Calculated properties

Crystal  Space group  Case  Theory  Result
barium magnesium indium nitride BaMg2In2N4  P4_2/m, No. 84  -  r2SCAN meta-GGA  volumetric mass density 5.61 g/cm3; energy relative to the most stable decomposition products 51 meV per atom; E_coh per atom 3.82 eV/atom
niobium manganese silicide Nb2Mn3Si  P6_3/mmc, No. 194  -  r2SCAN meta-GGA  volumetric mass density 7.67 g/cm3; energy relative to the most stable decomposition products 21 meV per atom; E_coh per atom 4.85 eV/atom; density of states at the Fermi level 0.83 per eV per atom
Ti3Te7  P21/m  -  r²SCAN+rVV10  volumetric mass density 6.18 g/cm3; energy relative to the most stable decomposition products 21 meV per atom; E_coh per atom 3.95 eV/atom; density of states at the Fermi level 0.43 per eV per atom
lanthanum thulium manganese carbide LaTmMn2C2  P-4m2, No. 115  -  r2SCAN meta-GGA  volumetric mass density 7.03 g/cm3; density of states at the Fermi level 0.35 per eV per atom
In2SbTe2  R-3m, No. 166  -  r²SCAN+rVV10  volumetric mass density 5.68 g/cm3; energy relative to the most stable decomposition products 20 meV per atom; E_coh per atom 2.95 eV/atom
NiTh3SiO5  P4/nmm, No. 129  -  r2SCAN meta-GGA  volumetric mass density 9.46 g/cm3; E_coh per atom 7.44 eV/atom; density of states at the Fermi level 0.229 per eV per atom
strontium nickel carbide SrNi2C2  C2, No. 5  -  r2SCAN meta-GGA  volumetric mass density 5.36 g/cm3; energy relative to the most stable decomposition products 41 meV per atom; E_coh per atom 5.37 eV/atom; density of states at the Fermi level 0.32 per eV per atom
Au2SbO3  P21/c  -  r²SCAN+rVV10  volumetric mass density 11.49 g/cm3; energy relative to the most stable decomposition products 48 meV per atom; E_coh per atom 4.01 eV/atom; density of states at the Fermi level 0.14 per eV per atom
ruthenium silicide Ru3Si  P6_3/mmc, No. 194  -  r2SCAN meta-GGA  volumetric mass density 10.35 g/cm3; energy relative to the most stable decomposition products 257 meV per atom; E_coh per atom 5.96 eV/atom; density of states at the Fermi level 0.66 per eV per atom
copper selenide Cu7Se4  P-3m1, No. 164  no spin  r²SCAN+rVV10  volumetric mass density 6.90 g/cm3; E_coh per atom 3.76 eV/atom; density of states at the Fermi level 0.388 per eV per atom
zirconium titanium nitride Zr3TiN5  Cm, No. 8  -  r2SCAN meta-GGA  volumetric mass density 5.76 g/cm3; energy relative to the most stable decomposition products 47 meV per atom; E_coh per atom 6.87 eV/atom; density of states at the Fermi level 0.25 per eV per atom
BaNi2Fe8O13(TeO3)2  R3, No. 146  -  r²SCAN+U+rVV10  volumetric mass density 5.24 g/cm3; energy relative to the most stable decomposition products 55 meV per atom